DFT results

r2SCAN run on CCr3P (space group Cmcm, no. 63) finished: d(log moment)/d(log volume) = 2.11, bulk modulus B = 134 GPa